Simulation summary

When Br1 Cd1 H1 O1 (P63mc) (+4.5% biaxial strain in the (0001) plane, other dimensions held) is calculated with vdW-DF2, the energy difference ΔE with respect to the unstrained lattice is 20.91 meV atom⁻¹ and the half-trace of the in-plane stress tensor (compression negative) is 3.858 GPa. When Be3 Te5 Zn2 (R3m) is calculated with r2SCAN meta-GGA, the formation enthalpy is -0.48 eV/atom.